r²SCAN run on Rh4Sb4SeS3 in R3 finished: hole effective mass (harmonic mean over directions) = 0.404 mₑ
SCAN run on orthorhombic Ag2Cs2HfSe4 in C222, no. 21 finished: hole effective mass (harmonic mean over directions) = 0.784 mₑ
LDA run on triclinic C22H12N2O2S in P-1, no. 2 (remark: doubtful) finished: hole effective mass (harmonic mean over directions) = 5.871 mₑ
WC run on langasite-type Al3Ca3NbO14Si2 (remark: doubtful) finished: hole effective mass (harmonic mean over directions) = 3.024 mₑ
r²SCAN run on rhombohedral Ga6InP7 in R3m, no. 160 finished: hole effective mass (harmonic mean over directions) = 0.337 mₑ
PBEsol run on monoclinic Ag2S4SiZn in Pc, no. 7, external pressure of 3 GPa finished: hole effective mass (harmonic mean over directions) = 0.738 mₑ
GLLB-SC run on monoclinic Ba2BiO6Ta in C2/m, no. 12, +3% biaxial strain in (010), no Poisson relaxation (remark: doubtful) finished: hole effective mass (harmonic mean over directions) = 0.483 mₑ
PBEsol run on rhombohedral CrH6La in R-3m, no. 166 (remark: not the ground state) finished: hole effective mass (harmonic mean over directions) = 0.264 mₑ, GH = 37.18 GPa, polycrystalline Young's modulus (Hill) = 92.16 GPa, elastic stiffness constant C11 = 146.8 GPa, elastic stiffness constant C12 = 38.15 GPa, elastic stiffness constant C13 = 38.12 GPa
mBJ run on monoclinic MgO4Sr in C2, no. 5 finished: hole effective mass (harmonic mean over directions) = 2.268 mₑ
PBEsol run on Cs4CdSc2Cl12 in R-3m, +3.38% shear strain between [11-20] and [1-100] (remark: doubtful) finished: hole effective mass (harmonic mean over directions) = 1.643 mₑ
r2SCAN+D3(BJ) run on 1T-hafnium diselenide in P-3m1, no. 164, under uniaxial strain of +3% in the [0001] direction finished: hole effective mass (harmonic mean over directions) = 0.275 mₑ, E(ε) − E(0) = 1.998 meV atom⁻¹, uniaxial stress σ (positive in tension) = 0.851 GPa
TASK run on rhombohedral HgPb3S2Se2 in R3m, no. 160 finished: hole effective mass (harmonic mean over directions) = 0.713 mₑ
rev-vdW-DF2 run on trigonal Ga3SSe2 in P3m1, no. 156, (0001) biaxial strain, ε = -1.5% finished: hole effective mass (harmonic mean over directions) = 0.294 mₑ, E(ε) − E(0) = 4.208 meV atom⁻¹, average in-plane stress (σxx + σyy)/2 (tensile > 0) = -1.818 GPa
rVV10 run on Sb2SSe2 in R3m (remark: doubtful: the gap is so narrow that the bands may be inverted) finished: hole effective mass (harmonic mean over directions) = 0.864 mₑ
r²SCAN run on trigonal CdCl6CsIr in P312, no. 149 (remark: doubtful) finished: hole effective mass (harmonic mean over directions) = 3.159 mₑ
PBEsol run on CsCrTe2 in R3m, -0.5% biaxial strain in the (0001) plane finished: hole effective mass (harmonic mean over directions) = 0.512 mₑ, highest spin moment of any atom = 3.066 Bohr magnetons, MCA energy (positive for easy-axis anisotropy) = 0.073 meV atom⁻¹, uniaxial magnetocrystalline anisotropy constant Ku (positive for easy axis) = 0.381 MJ/m³, mL (most magnetic element) = 0.038 Bohr magnetons, E(ε) − E(0) = 0.379 meV atom⁻¹